First-principles data

When the gas-phase formation of SiCl₄ and TiHCl₃ from SiHCl₃ and TiCl₄ via ligand exchange is calculated with transition-state theory with Eckart tunneling on PW6B95-D3(BJ)//ωB97X-D3(BJ) (remark: not checked against measurements), the log10 of the rate constant in cm³ molecule⁻¹ s⁻¹ (100 °C, high-pressure limit) is -31.3, the log10 of the rate constant in cm³ molecule⁻¹ s⁻¹ (200 °C, high-pressure limit) is -27.8, the log10 of the rate constant in cm³ molecule⁻¹ s⁻¹ (300 °C, high-pressure limit) is -25.6 and the log10 of the rate constant in cm³ molecule⁻¹ s⁻¹ (400 °C, high-pressure limit) is -23.9.
When the gas-phase protolysis Ru(EtCp)2 + HI → Ru(EtCp)I + EtCpH (EtCpH: 1-ethylcyclopentadiene) is calculated with transition-state theory with Eckart tunneling on r2SCAN-D4//ωB97X-D3(BJ) (remark: the same calculation in ωB97M-V missed its lab check on rates), the log10 of the rate constant in cm³ molecule⁻¹ s⁻¹ (100 °C, high-pressure limit) is -28.2, the log10 of the rate constant in cm³ molecule⁻¹ s⁻¹ (200 °C, high-pressure limit) is -23.7, the log10 of the rate constant in cm³ molecule⁻¹ s⁻¹ (300 °C, high-pressure limit) is -21.7 and the log10 of the rate constant in cm³ molecule⁻¹ s⁻¹ (400 °C, high-pressure limit) is -20.5.
We ran transition-state theory with Eckart tunneling on ωB97M-V//ωB97X-D3(BJ) on the gas-phase reaction Hf(CH3O)3Cp + HOSiH2OSiH2OH → Hf(OSiH2OSiH2OH)(CH3O)3 + CpH (second reactant: a molecular model of a pair of neighbouring silanols; surface modeled: silica) (remark: not checked against measurements; a proton relay through the neighboring OH wasn't searched, and can be far lower; another of the model's groups binds in the highest saddle, which may lie too low) and found that its log10 of the rate constant in cm³ molecule⁻¹ s⁻¹ (100 °C, high-pressure limit) is -16.6, its log10 of the rate constant in cm³ molecule⁻¹ s⁻¹ (200 °C, high-pressure limit) is -16.7, its log10 of the rate constant in cm³ molecule⁻¹ s⁻¹ (300 °C, high-pressure limit) is -16.7 and its log10 of the rate constant in cm³ molecule⁻¹ s⁻¹ (400 °C, high-pressure limit) is -16.7.
When the gas-phase formation of WCl₅I and HCl from WCl₆ and HI by protonolysis is calculated with transition-state theory with Eckart tunneling on ωB97M-V//ωB97X-D3(BJ) (remark: this method missed its lab check on rates), the log10 of the rate constant in cm³ molecule⁻¹ s⁻¹ (100 °C, high-pressure limit) is -30.1, the log10 of the rate constant in cm³ molecule⁻¹ s⁻¹ (200 °C, high-pressure limit) is -26.3, the log10 of the rate constant in cm³ molecule⁻¹ s⁻¹ (300 °C, high-pressure limit) is -23.8 and the log10 of the rate constant in cm³ molecule⁻¹ s⁻¹ (400 °C, high-pressure limit) is -22.0.
When the gas-phase formation of IrCl(CO)₃ and CH₃CHCH₂ from Ir(CH₂CHCH₂)(CO)₃ and HCl by protonolysis is calculated with transition-state theory with Eckart tunneling on r2SCAN-D4//ωB97X-D3(BJ) (remark: the same calculation in ωB97M-V missed its lab check on rates; part of the path wasn't followed, so the barrier may be higher), the log10 of the rate constant in cm³ molecule⁻¹ s⁻¹ (100 °C, high-pressure limit) is -15.7, the log10 of the rate constant in cm³ molecule⁻¹ s⁻¹ (200 °C, high-pressure limit) is -15.2, the log10 of the rate constant in cm³ molecule⁻¹ s⁻¹ (300 °C, high-pressure limit) is -14.8 and the log10 of the rate constant in cm³ molecule⁻¹ s⁻¹ (400 °C, high-pressure limit) is -14.5.
We ran transition-state theory with Eckart tunneling on PBE0-D3(BJ)//ωB97X-D3(BJ) on the silylation channel of the gas-phase SiBr₄ + SiH₄ reaction leading to SiH₃SiBr₃ + HBr (remark: not checked against measurements) and found that its log10 of the rate constant in cm³ molecule⁻¹ s⁻¹ (100 °C, high-pressure limit) is -43.8, its log10 of the rate constant in cm³ molecule⁻¹ s⁻¹ (200 °C, high-pressure limit) is -37.2, its log10 of the rate constant in cm³ molecule⁻¹ s⁻¹ (300 °C, high-pressure limit) is -32.8 and its log10 of the rate constant in cm³ molecule⁻¹ s⁻¹ (400 °C, high-pressure limit) is -29.7.
When the gas-phase formation of SiHCl₂OOH and HCl from SiHCl₃ and H₂O₂ by protonolysis is calculated with transition-state theory with Eckart tunneling on CCSD(T)//ωB97X-D3(BJ) (remark: the same calculation in ωB97M-V missed its lab check on rates), the log10 of the rate constant in cm³ molecule⁻¹ s⁻¹ (100 °C, high-pressure limit) is -27.1, the log10 of the rate constant in cm³ molecule⁻¹ s⁻¹ (200 °C, high-pressure limit) is -24.4, the log10 of the rate constant in cm³ molecule⁻¹ s⁻¹ (300 °C, high-pressure limit) is -22.5 and the log10 of the rate constant in cm³ molecule⁻¹ s⁻¹ (400 °C, high-pressure limit) is -21.2.
We ran transition-state theory with Eckart tunneling on PW6B95-D3(BJ)//ωB97X-D3(BJ) on the gas-phase reaction NH3 + cyclo[OSiH2OSiH2OSiH2OSiH2] → NH2SiH2OSiH2OSiH2OSiH2OH (second reactant: a molecular model of a siloxane ring of four Si; surface modeled: silica) (remark: not checked against measurements) and found that its log10 of the rate constant in cm³ molecule⁻¹ s⁻¹ (100 °C, high-pressure limit) is -31.0, its log10 of the rate constant in cm³ molecule⁻¹ s⁻¹ (200 °C, high-pressure limit) is -27.3, its log10 of the rate constant in cm³ molecule⁻¹ s⁻¹ (300 °C, high-pressure limit) is -24.9 and its log10 of the rate constant in cm³ molecule⁻¹ s⁻¹ (400 °C, high-pressure limit) is -23.1.
When the gas-phase reaction NH3 + SiCl(OSiH3)3 → HCl + Si(NH2)(OSiH3)3 (second reactant: a molecular model of a chloride; surface modeled: silica) is calculated with transition-state theory with Eckart tunneling on ωB97M-V//ωB97X-D3(BJ) (remark: not checked against measurements), the log10 of the rate constant in cm³ molecule⁻¹ s⁻¹ (100 °C, high-pressure limit) is -20.5, the log10 of the rate constant in cm³ molecule⁻¹ s⁻¹ (200 °C, high-pressure limit) is -19.3, the log10 of the rate constant in cm³ molecule⁻¹ s⁻¹ (300 °C, high-pressure limit) is -18.4 and the log10 of the rate constant in cm³ molecule⁻¹ s⁻¹ (400 °C, high-pressure limit) is -17.8.
When the abstraction HfF₄(g) + SiH₃(g) → HfF₃(g) + SiH₃F(g) is calculated with transition-state theory with Eckart tunneling on CCSD(T)//ωB97X-D3(BJ) (remark: not checked against measurements; strong spin-orbit coupling is left out; its basis overbinds saddles with such heavy atoms, so the barrier is probably too low), the log10 of the rate constant in cm³ molecule⁻¹ s⁻¹ (100 °C, high-pressure limit) is -19.7, the log10 of the rate constant in cm³ molecule⁻¹ s⁻¹ (200 °C, high-pressure limit) is -18.2, the log10 of the rate constant in cm³ molecule⁻¹ s⁻¹ (300 °C, high-pressure limit) is -17.2 and the log10 of the rate constant in cm³ molecule⁻¹ s⁻¹ (400 °C, high-pressure limit) is -16.5.
When the homogeneous gas reaction GeCl₄ + SiCl₂ → GeCl₃SiCl₃ (bond insertion) is calculated with transition-state theory with Eckart tunneling on r2SCAN-D4//ωB97X-D3(BJ) (remark: the same calculation in ωB97M-V missed its lab check on rates; may be far slower at low pressure), the log10 of the rate constant in cm³ molecule⁻¹ s⁻¹ (100 °C, high-pressure limit) is -16.8, the log10 of the rate constant in cm³ molecule⁻¹ s⁻¹ (200 °C, high-pressure limit) is -16.3, the log10 of the rate constant in cm³ molecule⁻¹ s⁻¹ (300 °C, high-pressure limit) is -16.0 and the log10 of the rate constant in cm³ molecule⁻¹ s⁻¹ (400 °C, high-pressure limit) is -15.8.
When the gas-phase protolysis Ir(EtCp)(chd) + CH3OH → Ir(CH3O)(chd) + EtCpH (EtCpH: 1-ethylcyclopentadiene, chd: 1,3-cyclohexadiene) is calculated with transition-state theory with Eckart tunneling on PW6B95-D3(BJ)//ωB97X-D3(BJ) (remark: the same calculation in ωB97M-V missed its lab check on rates; part of the path wasn't followed, so the barrier may be higher), the log10 of the rate constant in cm³ molecule⁻¹ s⁻¹ (100 °C, high-pressure limit) is -35.9, the log10 of the rate constant in cm³ molecule⁻¹ s⁻¹ (200 °C, high-pressure limit) is -31.4, the log10 of the rate constant in cm³ molecule⁻¹ s⁻¹ (300 °C, high-pressure limit) is -28.5 and the log10 of the rate constant in cm³ molecule⁻¹ s⁻¹ (400 °C, high-pressure limit) is -26.4.
When the gas-phase formation of BHCl₂ and SiHCl₃ from BCl₃ and SiH₂Cl₂ via ligand exchange is calculated with transition-state theory with Eckart tunneling on r2SCAN-D4//ωB97X-D3(BJ) (remark: not checked against measurements), the log10 of the rate constant in cm³ molecule⁻¹ s⁻¹ (100 °C, high-pressure limit) is -26.7, the log10 of the rate constant in cm³ molecule⁻¹ s⁻¹ (200 °C, high-pressure limit) is -24.2, the log10 of the rate constant in cm³ molecule⁻¹ s⁻¹ (300 °C, high-pressure limit) is -22.5 and the log10 of the rate constant in cm³ molecule⁻¹ s⁻¹ (400 °C, high-pressure limit) is -21.3.
We ran transition-state theory with Eckart tunneling on r2SCAN-D4//ωB97X-D3(BJ) on the gas-phase reaction Ru(tmm)(CO)2 + Si(NH2)(OSiH3)3 → RuH(NHSi(OSiH3)3)(tmm)(CO)2 (second reactant: a molecular model of an amino group on oxide; surface modeled: silicon oxynitride; tmm: trimethylenemethane) (remark: not checked against measurements; in ωB97M-V at 300 °C it's limited by the product's own Gibbs energy, so only an upper bound; the pair has a much lower bound form, so the molecule may stay on the site instead; a species has a lower, rearranged form; needs a change of spin, so may be far slower; a species is a high-lying triplet, not what would really form) and found that its log10 of the rate constant in cm³ molecule⁻¹ s⁻¹ (100 °C, singlet path, high-pressure limit) is -33.2, its log10 of the rate constant in cm³ molecule⁻¹ s⁻¹ (200 °C, singlet path, high-pressure limit) is -29.5, its log10 of the rate constant in cm³ molecule⁻¹ s⁻¹ (300 °C, singlet path, high-pressure limit) is -27.0 and its log10 of the rate constant in cm³ molecule⁻¹ s⁻¹ (400 °C, singlet path, high-pressure limit) is -25.3.
We ran transition-state theory with Eckart tunneling on PW6B95-D3(BJ)//ωB97X-D3(BJ) on the gas-phase reaction HfCp2Cl2 + cyclo[OSiH2OSiH2OSiH2] → Hf(OSiH2OSiH2OSiH2Cl)Cp2Cl (second reactant: a molecular model of a siloxane ring of three Si; surface modeled: silica) (remark: not checked against measurements) and found that its log10 of the rate constant in cm³ molecule⁻¹ s⁻¹ (100 °C, high-pressure limit) is -27.6, its log10 of the rate constant in cm³ molecule⁻¹ s⁻¹ (200 °C, high-pressure limit) is -25.2, its log10 of the rate constant in cm³ molecule⁻¹ s⁻¹ (300 °C, high-pressure limit) is -23.6 and its log10 of the rate constant in cm³ molecule⁻¹ s⁻¹ (400 °C, high-pressure limit) is -22.4.
When the gas-phase ligand exchange via proton transfer WCl₅ + CH₃CH(CH₃)OH → W(CH₃CH(CH₃)O)Cl₄ + HCl is calculated with transition-state theory with Eckart tunneling on ωB97M-V//ωB97X-D3(BJ) (remark: this method missed its lab check on rates; overstated, as the saddle lies below the reactants; strong spin-orbit coupling is left out), the log10 of the rate constant in cm³ molecule⁻¹ s⁻¹ (100 °C, high-pressure limit) is -12.7, the log10 of the rate constant in cm³ molecule⁻¹ s⁻¹ (200 °C, high-pressure limit) is -13.2, the log10 of the rate constant in cm³ molecule⁻¹ s⁻¹ (300 °C, high-pressure limit) is -13.5 and the log10 of the rate constant in cm³ molecule⁻¹ s⁻¹ (400 °C, high-pressure limit) is -13.7.